{"formula": "unimolecular decomposition of SiHCl(g) to SiCl(g) and H(g)", "xc": "CCSD(T)//ωB97X-D3(BJ)", "remark": "not checked against measurements", "bond dissociation energy at 0 K [eV]": 3.10}
{"formula": "gaseous MoF5(NHtBu)", "case": "name: (tert-butylamido)pentafluoromolybdenum", "xc": "ωB97M-V//ωB97X-D3(BJ)", "remark": "not checked against measurements", "ionisation energy (vertical) [eV]": 10.51, "vertical EA [eV]": 2.99, "electron affinity (adiabatic) [eV]": 3.66, "VDE (anion) [eV]": 4.07}
{"formula": "reaction C2H3Cl(g) + e⁻ → CHClCH⁻(g, weakly bound fragment complex) + H(g)", "case": "parent molecule: chloroethylene", "xc": "ωB97M-V//ωB97X-D3(BJ)", "remark": "not checked against measurements", "thermochemical threshold at 0 K [eV]": 1.57}
{"formula": "amorphous Si3N4 surface with 4.3 NH2 nm⁻² and 4.3 NH nm⁻²", "case": "reaction Mo(CO)6 → Mo(CO)5* + CO at a full inhibitor layer of HCOOH (bound by HCOOH + NH2* → CHO2* + NH3; 4.3 per nm²), cell footprint 1.16 nm²", "xc": "ωB97M-V//r2SCAN+rVV10", "remark": "not checked against measurements; its edge-sharing tetrahedra may be unusually reactive; one patch of a glass that a learned potential made; the separated products may be too high; the slab has a lower form", "ΔE_rxn (separated reactants → separated products) [eV]": 0.56}
{"formula": "hexagonal MoP", "sg": "No. 187", "case": "freestanding 1.11-nm-thick (0001)-oriented thin film, 7 atomic layers, Mo-terminated on both sides, ordered N adlayer of 5.5 atoms/nm² on the top surface, T = 300 K, transport along [11-20]", "xc": "DFT-r2SCAN", "remark": "not checked against measurements", "ballistic conductance normalised to width [G₀/nm]": 6.12, "Sharvin conductance per unit area [×10¹⁵ S/m²]": 0.426, "specific ballistic conductance (G/A) divided by its bulk value": 0.710, "conductivity ratio σ/σ_bulk assuming equal, constant relaxation times": 0.299, "fraction of the adsorbate-free film's ballistic conductance along the same lattice direction": 0.754}
{"formula": "wurtzite CdS", "sg": "No. 186", "case": "W interstitial", "xc": "r2SCAN+rVV10 with HSE06 band edges", "remark": "a lower state may be missing; spin-orbit coupling matters here, and is left out; less sure for a partly filled d or f shell; a charge may not be stable", "(+1/+2) CTL above the VBM [eV]": 1.51, "(+1/+2) CTL below the CBM [eV]": 0.72}
{"formula": "4H-SiC", "case": "C interstitial neighboring substitutional P on the Si site, 4H polytype, charge +1, spin 1, on the hexagonal site of Si, about Cs symmetry, nucleus: Si with 4 C at 1.82 to 1.90 Å, 2.56 Å from the atom with the most spin", "xc": "DD-PBE0 on HSE06 geometries", "N↑ − N↓ in the atom's Voronoi cell [electrons]": 0.036}
{"formula": "cubic Y2O3", "sg": "No. 206", "case": "Ru interstitial", "xc": "DD-RSH-CAM", "remark": "a lower state may be missing; the carriers may be the host's own; a charge may not be stable; a further charge may be stable; this method missed its lab check", "maximum stable charge state [e]": 6}
{"formula": "substitutional Ga at a site 0.7 Å below the Ru(10-10) surface", "xc": "rev-vdW-DF2", "remark": "this method missed its lab check on pure metals", "ΔE_sub (Ga from GaH3(g) − 3/2 H2(g), Ru to Ru(s)) [eV]": -2.70, "ΔE_seg (this site minus the equivalent site at 4.6 Å depth) [eV]": -1.24}
{"formula": "monoclinic β polymorph of Ga2O3 (C2/m) with Ga-site Si doping (site fraction 8.33%, dopant density 3.2×10²¹/cm³)", "case": "periodic neutral impurity centers, 4 O in the first coordination shell, pristine r2SCAN lattice vectors, non-SOC calculation", "xc": "DFT-r2SCAN", "remark": "not checked against measurements", "M_rms·V_cell for dopant scattering of electrons (q = 0.87 Å⁻¹, states 1.74 eV from Ec) [eV Å³]": 6}
{"formula": "cubic Ge", "sg": "No. 227", "case": "interstitial Pd at the (111) extrinsic stacking fault, charge state 0", "xc": "r2SCAN (VASP)", "remark": "not checked against measurements", "minimum segregation energy over sites in or beside the fault (negative for attraction) [eV]": -0.106}
{"formula": "rutile SnO2", "sg": "No. 136", "case": "O vacancy neighboring substitutional N on the O site, at the lowest point of the migration energy curve", "xc": "DFT-HSE06", "remark": "a rival form or path lies close; not checked against measurements", "relaxation volume in charge state +1 with the Fermi level at the valence band maximum [Å³]": 3.2, "defect relaxation volume in charge state +1 at EF = E_CBM [Å³]": 12.0}